We ran r²SCAN on the (110) surface of Sc4ZrAg5 (P4/mmm) (9.5 Å film) and found that its vacuum work function is 3.66 eV.
We ran HISS on monoclinic cadmium mercury selenide (CdHgSe₂) (Cm, no. 8) and found that its computed VBM–CBM gap is 0.95 eV.
When tetragonal Au-Ag-Zn compound Au₅AgZn₄ (P4/mmm, no. 123) is calculated with PBEsol, the DOS within ~0.2 eV of E_F is 0.252 states/eV per atom.
When a Se atom occupying a Te lattice site (site 5 of 6) in monoclinic Cd₅Mg₂STe₆ (Cm, no. 8) (sublattice concentration 1/12) is calculated with LDA (remark: doubtful: it includes the strain energy of another functional's geometry), the energy of substitution is -0.37 eV.